Calculated properties

At the rev-vdW-DF2 level, the elementary step CH3C(CH2)CH3* + O* → CH3C(CH2)CH2* + OH* on Mo(110) (remark: not checked against measurements) shows a reaction energy for separately adsorbed reactants and products of 0.22 eV.